DFT results

At the PBEsol+DMFT level, HfRhZn2 (space group Cmm2) shows a theoretical band gap of 0.00 eV. According to DFT (r2SCAN), a neutral Ca monovacancy (V(Ca)) in UCaO4 (space group R-3m) (24 atoms per supercell) has a total spin moment m_s of the cell of 1.999 μB and a largest local spin magnetic moment μ_spin of 0.253 μB. According to DFT (PBEsol), Al2GeO5 (space group Cmcm) has an ε(0) of 11.5. According to hybrid DFT (HSE06), the (10-10) surface of CrRh5 (space group P-62m) (8.0 Å film) (remark: doubtful: it includes the strain energy of another functional's geometry) has a surface energy γ of 2.69 J/m^2. According to DFT (r2SCAN), a neutral Lu-on-Sc antisite in a sheet of LuScS2Br2 (36-atom cell) (remark: doubtful) has an EA of 4.34 eV. According to optPBE-vdW, Ru4Cu3O12 (space group Im-3) has an average DOS within approximately ±0.4 eV of the Fermi level of 0.722 states/eV per atom. At the DFT (r2SCAN) level, neutral antisite Ru on the Zr sublattice (Ru(Zr)) in ZrNbRu2 (space group P4/mmm) (32-atom supercell, referenced to the pure elements) shows a ΔE_f of 0.81 eV. At the DFT (PBEsol) level, a neutral Al monovacancy (V(Al)) (next to 8 Al, 1 Mo, 1 Ti and 2 W) in TiWMoAl9 (space group Fmm2) (36-atom supercell, referenced to the pure elements) shows a ΔE_f of 1.01 eV. At the DFT (LDA) level, NiAl7 (space group Fm-3m) shows an average DOS within approximately ±0.4 eV of the Fermi level of 0.426 states/eV per atom. At the hybrid DFT (HSE06) level, a neutral Ge monovacancy (V(Ge)) in ZrWGe (space group Pnma) (24-atom supercell, referenced to the pure elements) (remark: doubtful: it includes the strain energy of another functional's geometry) shows a ΔE_f of 3.90 eV. At the DFT (r2SCAN) level, the Ag3TeSe4 (110) surface (space group Pmn21) (thickness t = 11.0 Å) shows a surface energy γ of 0.08 J/m^2. According to DFT (PBEsol), Ta3Ti2V2C7 (space group R-3m) has an average DOS within approximately ±0.4 eV of the Fermi level of 0.354 states/eV per atom.